Computed values

Ga3AlN2As2 (Cmm2) by PET-OMAD-S (machine-learned potential) -> formation energy -0.3 eV/atom
Sc2PdAg (Fm-3m) by BEEF-vdW -> formation energy -0.5 eV/atom
V2Tl (I4/mmm) by rSCAN -> formation energy 0.2 eV/atom
Y4Ti4Si3Ge (I4mm) by MACE-MPA-0 (machine-learned potential) -> formation energy -0.7 eV/atom
Zr2NbC (P-6m2) by SevenNet-0 (machine-learned potential) -> formation energy -0.4 eV/atom
chalcopyrite magnesium germanium phosphide by WC (remark: doubtful: it includes the strain energy of another functional's geometry) -> formation energy -0.3 eV/atom
Cd6SSe2Te3 (P3m1) by PET-OMAD-S (machine-learned potential) -> formation energy -0.5 eV/atom
Y2Ru2Zn (Immm) by vdW-DF-cx (remark: doubtful: it includes the strain energy of another functional's geometry) -> formation energy -0.3 eV/atom
In2Ga5Sb7 (R3m) by r2SCAN meta-GGA -> formation energy -0.2 eV/atom
Ga3SbN3As (P3m1) by MACE-MPA-0 (machine-learned potential) -> formation energy -0.2 eV/atom
La2InGe (Fm-3m) by GGA-PBEsol -> formation energy -0.6 eV/atom
Li2BaBiP (I4mm) by revTPSS (remark: doubtful: it includes the strain energy of another functional's geometry) -> formation energy -0.8 eV/atom